Within BEEF-vdW on rev-vdW-DF2 geometries, an ordered monolayer of the thiol C11H25NS (R-SH → RS* + ½ H2, R = 11-aminoundecyl) on adsorbate-free Cu(100) surface (molecules packed at 4.51 per nm², 2 to a cell) (remark: not checked against measurements) is found to have a bare-substrate work function of 4.73 eV.
Within optB88-vdW on rev-vdW-DF2 geometries, an ordered monolayer of the sulfonic acid C12H26O3S (R-SO3H → RSO3* + ½ H2, R = dodecyl) on adsorbate-free Ni(111) surface (molecules packed at 3.85 per nm², 1 to a cell) (remark: not checked against measurements; noisy by about 0.05 eV) is found to have a bare-substrate work function of 5.39 eV.